Calculated properties

SrAl4Ga2 in Pmm2 | hybrid DFT (HSE06) (remark: doubtful: it includes the strain energy of another functional's geometry) | energy of mixing from SrGa6 and SrAl6 in the P4/mmm structure: -25.61 meV/atom